DFT results

Task: estimate the r2SCAN+rVV10//rev-vdW-DF2 result for the decomposition of surface-bound CH3CH2I to surface-bound C2H5 and iodine adatom on Mo(110) (remark: the same calculation in rev-vdW-DF2 missed its lab check).
Answer: activation barrier from the adsorbed reactant 0.24 eV and energy of the transition state relative to the gas-phase reactant -1.31 eV

Q: What does rev-vdW-DF2 give for RuO(acac)* dissociation to Ru(acac)* + O* on the (10-11) surface of ruthenium (acac: acetylacetonate) (remark: this method missed its lab check)?
A: The activation barrier from the adsorbed reactant is 0.38 eV.

Task: estimate the RPBE//rev-vdW-DF2 result for the decomposition of surface-bound CH2CCHC to surface-bound CHCCHC and hydrogen adatom on Ir(111).
Answer: activation barrier from the adsorbed reactant 1.05 eV

Task: estimate the r2SCAN+rVV10//rev-vdW-DF2 result for the reaction ScCl3* → ScCl2* + Cl* on Al/Sc-terminated Al3Sc(111) precovered with 10.3 H per nm² (1.16 nm² cell) (remark: the same calculation in rev-vdW-DF2 missed its lab check on clean surfaces' barriers; the barrier may be far too high, as the path may not begin at the reactant's lowest pose; the layer rearranges into a higher form than its reference, and a lower one may exist).
Answer: activation barrier from the adsorbed reactant 0.92 eV, energy of the transition state relative to the gas-phase reactant -1.59 eV and energy of the transition state less that on the clean surface, both relative to the gas 0.79 eV

Q: What does RPBE//rev-vdW-DF2 give for the reaction Si2H6* → SiH3SiH2* + H* on Rh(111) precovered with 9.9 Si per nm² (1.01 nm² cell) (remark: the reactant is unbound in this method, so this means little)?
A: The activation barrier from the adsorbed reactant is 0.25 eV.

Task: estimate the RPBE//rev-vdW-DF2 result for the decomposition of surface-bound CHC(O)CF2O to surface-bound CHC(O)CFO and fluorine adatom on Cu(111).
Answer: activation barrier from the adsorbed reactant 0.19 eV

Task: estimate the r2SCAN+rVV10//rev-vdW-DF2 result for Al(N(CH3)2)2Cl* → Al(N(CH3)2)Cl* + N(CH3)2* on the Al-terminated Al3Ta(110) surface (remark: the same calculation in rev-vdW-DF2 missed its lab check).
Answer: activation barrier from the adsorbed reactant 1.04 eV and energy of the transition state relative to the gas-phase reactant -2.28 eV

Q: What does RPBE//rev-vdW-DF2 give for the reaction Ti(cyclo[CCHCHCHCH])(Cp)* → Ti(Cp)* + cyclo[CCHCHCHCH]* on Si-terminated TiSi(210) (axes b < c < a)?
A: The activation barrier from the adsorbed reactant is 0.33 eV.